First-principles data

At the PBEsol level, P diffusion along the Σ5 (310)[001] symmetric tilt grain boundary in fcc Rh (remark: the same calculation in r2SCAN missed its lab check) shows an activation energy for migration of the P–vacancy pair on Rh sites along [001] of 1.13 eV, an activation energy for migration of the P–vacancy pair on Rh sites along [1-30] of 1.13 eV, a P interstitial(cy) migration barrier along [001] of 1.53 eV and a P interstitial(cy) migration barrier along [1-30] of 1.82 eV.